1. Na$_3$InBi$_2$ (space group P2$_1$/c), (20-1) facet: r2SCAN+rVV10 surface formation energy 0.4 J/m2
2. Ag$_{16}$Mg$_8$Ge$_7$O$_{28}$(CO$_4$) (space group I-4), (112) facet: r²SCAN surface formation energy 0.9 J/m2
3. TiOsSi (space group Ima2), (231) facet: r²SCAN surface formation energy 2.3 J/m2
4. ordered Sn$_{0.25}$Ge$_{0.5}$Si$_{0.25}$ (space group I-42d), (211) facet: PBEsol (remark: may be polar) surface formation energy 1.0 J/m2
5. PdSe (space group P42/m), (111) surface: r2SCAN+rVV10 surface formation energy 1.0 J/m2
6. Fe$_{13}$Ir$_3$ (space group P4/mmm), (001) facet: r²SCAN surface formation energy 2.7 J/m2
7. germanium monoxide (space group P2$_1$2$_1$2$_1$), (110) facet: r²SCAN surface formation energy 0.3 J/m2
8. ScPdGa (space group Pnma), (201) facet: r²SCAN surface formation energy 1.4 J/m2
9. ordered Cd$_{0.75}$Zn$_{0.25}$S (space group P-43m), (211) facet: r2SCAN+rVV10 surface formation energy 0.8 J/m2
10. Ba$_2$Pd$_8$As (space group Amm2), (131) facet: r²SCAN surface formation energy 1.1 J/m2
11. Nb5Si3 (space group P63/mcm), (10-11) surface: PBEsol surface formation energy 2.5 J/m2
12. RhHf$_7$O$_{16}$ (space group P1), (10-1) facet: r²SCAN (remark: may be polar) surface formation energy 1.5 J/m2
13. Sb$_2$SiTe$_4$ (space group R-3m), (0001) facet: r2SCAN+rVV10 surface formation energy 0.2 J/m2
14. ordered Mg$_{0.5}$Zn$_{0.5}$Se$_{0.5}$S$_{0.5}$ (space group P3m1), (11-20) facet: r²SCAN surface formation energy 0.5 J/m2
15. MgAuGa (space group P-62m), (11-21) facet: r2SCAN+rVV10 surface formation energy 1.1 J/m2
16. LiBi$_4$Cu$_3$W$_8$O$_{32}$ (space group P-1), (001) facet: r²SCAN surface formation energy 0.6 J/m2